compound	symmetry	case	functional	result
ScMoO4	Pbcn	(110) surface, ending in O over Mo	r2SCAN+U	moment within spheres of topmost atoms (Mo) 0.44 μB
V2SiO5(001)	Fddd	top layer half a layer of V, then 2 O	r2SCAN+U	moment within spheres of topmost atoms (V) 1.29 μB
β-FeSe	P4/nmm	(001) surface, ending in Se over 2 Fe	r2SCAN+rVV10	moment within spheres of topmost atoms (Fe) 3.05 μB
Ca2CrSbO6(010)	P21/c	top layer 2 O, then Ca	r2SCAN+U	moment within spheres of topmost atoms (Cr) 2.21 μB
CoV2Se4(40-1)	C2/m	top layer Co0.5Se0.5 (out of CoSe2), then half a layer of V, half a layer of Se, half a layer of Se, half a layer of V, Co0.5Se1.5 (out of CoSe2) and V	r2SCAN	moment within spheres of topmost atoms (Co) 1.97 μB; moment within spheres of topmost atoms (V) 1.57 μB
C12H8MnN4S2(010)	C2/c	top layer 4 H (out of MnH4S2), then 2 C, 2 C, 2 C, 2 C, 2 H, C2N2, 2 H, MnS2 (out of MnH4S2) and 2 C	r2SCAN+rVV10	moment within spheres of topmost atoms (Mn) 3.99 μB
ZrCuSiAs-type LaMnAsO	P4/nmm	(100) surface, ending in LaMnAsO over LaMnAsO	r2SCAN	moment within spheres of topmost atoms (Mn) 3.96 μB
farringtonite-type Co3(PO4)2	P21/c	(011) surface, ending in O (out of PO) over Co, O, P (out of PO) and O	r2SCAN+U	moment within spheres of topmost atoms (Co) 2.47 μB
EuPd2P2(103)	I4/mmm	top layer Pd, then P	r2SCAN	moment within spheres of topmost atoms (Eu) 6.74 μB
bcc Fe	Im-3m	(211) surface, ending in Fe over Fe	r2SCAN	moment within spheres of topmost atoms (Fe) 3.03 μB
EuC2(110)	I4/mmm	top layer EuC2, then EuC2	r2SCAN	moment within spheres of topmost atoms (Eu) 6.61 μB
EuPdIn2(001)	Cmcm	top layer In, then EuPd	r2SCAN	moment within spheres of topmost atoms (Eu) 6.82 μB
γ-CuMoO4(01-1)	-	top layer 3 O, then O	r2SCAN	moment within spheres of topmost atoms (Cu) 0.62 μB
YbTaO4(11-1)	P2/c	top layer O, then 2 O	r2SCAN	moment within spheres of topmost atoms (Yb) 0.92 μB
La2Fe2I(10-13)	P63/mmc	top layer I, then LaFe	r2SCAN+rVV10	moment within spheres of topmost atoms (Fe) 2.71 μB
La2Fe2Si2C(20-1)	C2/m	top layer Si, then Fe	r2SCAN	moment within spheres of topmost atoms (Fe) 1.76 μB
MgMnGe(101)	P4/nmm	top layer Mg, then Mn	r2SCAN	moment within spheres of topmost atoms (Mn) 3.93 μB
BiRhGeO6	P-31c	(10-10) surface, ending in Ge (out of RhGe) over half a plane of O, half a plane of O, Rh (out of RhGe) and Bi2O4	r2SCAN	moment within spheres of topmost atoms (Rh) 0.56 μB
BaNiF4(100)	Cmc21	top layer half a layer of BaNiF4, then BaNiF4	r2SCAN+U	moment within spheres of topmost atoms (Ni) 1.70 μB
CaY3In2(211)	Pmma	top layer YIn, then CaY	r2SCAN	moment within spheres of topmost atoms (Y) 0.21 μB
zircon-type YCrO4(101)	-	top layer Y, then 2 O	r2SCAN	moment within spheres of topmost atoms (Cr) 0.83 μB
Rb3Cu2Cl7(001)	Ccce	top layer 2 Cl, then Rb3Cu2Cl3	r2SCAN+rVV10	moment within spheres of topmost atoms (Cu) 0.51 μB
MnMoTeO6(001)	P21212	top layer 2 O, then Mo	r2SCAN+U+rVV10	moment within spheres of topmost atoms (Mn) 4.20 μB
C9H6CoN6O2(100)	C2/m	top layer N, then N	r2SCAN+rVV10	moment within spheres of topmost atoms (Co) 2.50 μB